MACE-MPA-0 (machine-learned potential) run on Zr₃CoBi intermetallic in No. 11 finished: bulk modulus B0 = 79 GPa
rev-vdW-DF2 run on Ta2CN in Cmc21, (110) surface, 8.2 Å film finished: density of states within about 0.2 eV of the Fermi energy = 0.431 states/eV per atom
PBEsol run on Sn₂GeSi in No. 40 finished: softest optical mode frequency at q = 0 (negative if unstable) = 21.56 cm-1
LDA run on scandium silicide (Sc₅Si₃) in No. 193, substitutional Sn impurity at the Sc site (15-fold site), 1 in 20 (remark: doubtful: it includes the strain energy of another functional's geometry) finished: substitutional energy = 1.16 eV
r2SCAN run on YbPb intermetallic in No. 123, (110) surface, 10.0 Å film (remark: doubtful) finished: density of states within about 0.2 eV of the Fermi energy = 1.091 states/eV per atom
OFR2 run on HfTiGe2O8 in Cm, neutral Ge vacancy (site 1 of 2), 36-atom cell finished: theoretical gap between the highest occupied and lowest unoccupied levels = 0.727 eV
HSE06 run on Zr₄FeCo intermetallic in No. 97 finished: density of states within about 0.4 eV of the Fermi energy = 0.651 states/eV per atom
HISS run on Sc₂HfCu intermetallic, (110) thin film, about 9 Å thick (on the ordered crystal's own axes), with Ag for the outermost Cu finished: density of states within about 0.2 eV of the Fermi energy = 0.841 states/eV per atom
BEEF-vdW run on barium ruthenium iridium oxide (BaRuIrO₆) in No. 149 finished: total magnetic moment per atom = 0.11 μB per atom
r2SCAN run on Pd₃CuGa₂ intermetallic in No. 123, (110) surface, 8.8 Å film finished: mean distance to the closest neighbouring atom = 2.560 Å, z_max − z_min of the slab's atomic positions = 7.006 Å, shortest nearest-neighbor distance = 2.503 Å
r2SCAN run on niobium tungsten telluride (Nb₃WTe₈), two-dimensional (2D) nanosheet finished: WF = 5.21 eV
HSE06 run on CaY2Ru, (110) film, about 10 Å thick (on the ordered crystal's own axes), with Ba for the outermost Ca finished: theoretical band gap = 0.00 eV
PBEsol run on Fe3Pd5 in P4/mmm (remark: without LO-TO splitting) finished: ω_max(Γ) = 264 cm-1
PBEsol run on KMnF6 in R-3m finished: mean atomic volume = 13.9 Å³ per atom
PET-OMAD-S (machine-learned potential) run on Y₂VIrRh₂ intermetallic in No. 12 finished: G_Hill = 57.02 GPa, isotropic Young's modulus in the Voigt–Reuss–Hill (VRH) scheme = 152.4 GPa, max. Γ phonon freq. (computed cell) = 269.1 cm-1, excess enthalpy over a mechanical mixture of R3̄m Y₂VIr₃ and R3̄m Y₂VRh₃ = -0.077 meV per atom, Poisson's ratio (Hill) = 0.336, polycrystalline longitudinal elastic wave velocity vl = 4.790 km/s
PBEsol run on Hf₄C₃N, (110) thin film, about 11 Å thick ({100} on the underlying cubic axes), with Si for the outermost C finished: WF = 4.45 eV
WC run on cobalt zirconium niobium germanide (Co₄ZrNbGe₄) in No. 65 finished: density of states within about 0.4 eV of the Fermi energy = 0.729 states/eV per atom
vdW-DF2 run on SrLaCu2As2 in P-3m1, neutral Sr-on-La antisite, 24-atom cell, from the pure elements (remark: doubtful: it includes the strain energy of another functional's geometry) finished: formation energy E_f = 0.10 eV
PBEsol+D3(BJ) run on indium aluminum arsenide (In₄AlAs₅) in No. 8, neutral antisite Al on the In sublattice (site 1 of 2), 30-atom cell, from the pure elements (remark: doubtful: it includes the strain energy of another functional's geometry) finished: formation energy E_f = -0.35 eV
PBEsol run on TaIr₅ intermetallic in No. 65, (100) surface, 3.9 Å film finished: WF = 5.15 eV
HSE06 run on BaPb₄Te₄S in No. 71 finished: E_f = -0.78 eV/atom
r2SCAN run on titanium aluminum antimonide (Ti₅AlSb₂) in No. 140, (101) surface, 11.5 Å film finished: WF = 3.86 eV
r²SCAN+D3(BJ) run on Sr2LaTaO6 in P21/c, Sc substituting for La, 1 in 4 finished: substitutional energy = -0.73 eV
AM05 run on hafnium zirconium titanium nitride (HfZr₂TiN₄) in No. 12, (010) surface, 4.7 Å film (remark: doubtful: it includes the strain energy of another functional's geometry) finished: E_surf = 3.06 J m-2